First-principles data

Compound  Case  Functional  Remark  Ead (negative = bound) [eV]  Change in E_ads with respect to the pristine surface (positive = less strongly bound) [eV]
SiH4 on the Si-terminated (111) surface of NiSi2 precovered with 7.8 Cl/nm²  periodic surface cell of 1.15 square nanometres  RPBE//rev-vdW-DF2  the same calculation in rev-vdW-DF2 missed its lab check on clean surfaces  0.06  -0.04